DFT results

Crystal; Space group; Case; Functional; Remark; Electron affinity [eV]
TiSnS₂Se₂; Imm2, no. 44; (110) facet, 10.2 Å thick film; HSE06; doubtful: this k-mesh is coarse for a metal; 5.19
BeZn3SeTe3; Cm; (010) surface, 8.3 Å film; PBEsol+D3(BJ); -; 3.37
Ba₂HfS₂Se₂; I4/mmm, no. 139; (001) facet, 16.2 Å thick film; LDA; -; 4.29
ordered Cd₀.₂Zn₀.₈Te; Cm, no. 8; (010) facet, 8.7 Å thick film; vdW-DF-cx; -; 3.42
Ag₃AsS₄; Pmn2₁, no. 31; (100) facet, 11.6 Å thick film; LDA; -; 4.87
Ga2AlAsSe3; Cm; (010) surface, 7.7 Å film; HSE06; doubtful: the cells may differ in a second way, such as a distortion that only some of them made, so their differences needn't come from the stated change; 3.91
RbHgBiBr₆; P312, no. 149; (112̄0) facet, 11.0 Å thick film; LDA; -; 3.94
MgPb₂S₂Se; P3m1, no. 156; (112̄0) facet, 8.1 Å thick film; HSE03; -; 3.02
MgHg₂Te₃; Cmc2₁, no. 36; (100) facet, 6.9 Å thick film; HISS; -; 3.53
HgZn2Se3; Cc; (010) surface, 12.3 Å film; r²SCAN+rVV10; -; 4.41
CaCuSb; P6₃/mmc, no. 194; (112̄0) facet, 8.8 Å thick film; HLE17; -; 3.65
ZrMo2Se4Te2; Cm; sheet, 1 layer; vdW-DF3-opt1; doubtful; 5.10
CsHSe; -; (100) film, about 10 Å thick (on the ordered crystal's own axes); HSE06; -; 1.15
BaAgSF; P4/nmm, no. 129; (100) facet, 16.8 Å thick film; BEEF-vdW; -; 2.83
ordered Cd₀.₈Zn₀.₂S₀.₈Se₀.₂; Imm2, no. 44; (010) facet, 4.1 Å thick film; HSE06; -; 3.43
TlAsTe₂; R3m, no. 160; (112̄0) facet, 4.2 Å thick film; r2SCAN; -; 3.79
Cs₂UBr₆; Fm3̄m, no. 225; (111) facet, 6.4 Å thick film; MGGAC; -; 4.30
ordered SnTe₀.₂₅S₁.₇₅; P3m1, no. 156; nanosheet, 2-layer; r2SCAN; doubtful; 5.64
Cd₂OS; I4̄2d, no. 122; (110) facet, 5.8 Å thick film; MS2; -; 4.36
Li₃ClI₂; Imm2, no. 44; (100) facet, 6.4 Å thick film; BEEF-vdW; -; 2.36
Ca₂RhF₈; C2/m, no. 12; (001) facet, 4.2 Å thick film; HSE06; -; 7.22
ordered In₀.₅Al₀.₅Sb₀.₅As₀.₅; P3m1, no. 156; (112̄0) facet, 17.3 Å thick film; LDA; -; 4.56
LaAt₃; -; I_{At} center (2-fold site) in a sheet, 1/24 substitution; HSE06; -; 3.40
NiAlS2; I-42d; (110) surface, 3.7 Å film; r2SCAN; -; 4.66
BaZnSn; P6₃/mmc, no. 194; (112̄0) facet, 4.6 Å thick film; HSE06; doubtful: this k-mesh is coarse for a metal; 2.43
Cs₄RbCuSb₂; R3̄m, no. 166; (112̄0) facet, 12.7 Å thick film; r2SCAN; -; 1.41
ordered In₀.₈Al₀.₂P₀.₄Sb₀.₆; C2, no. 5; (100) facet, 9.7 Å thick film; r2SCAN; -; 3.42
Cd3Zn2S2Se3; R3m; (11-20) surface, 6.1 Å film; optPBE-vdW; -; 4.29
ZrSnS₂Se₂; Pmn2₁, no. 31; nanosheet, 1L; r²SCAN+D3(BJ); -; 6.04
Rb₂NaRhBr₆; -; slab cut parallel to the (101̄0) plane, approximately 13 Å thick, indexed in the unit cell of the ordered structure; LDA; -; 3.90
Pb₃Sn₃SeTe₅; P2/m, no. 10; (110) facet, 11.6 Å thick film; LDA; -; 4.38
BaTlSb; P63mc; (10-10) surface, 12.6 Å film; HISS; -; 2.79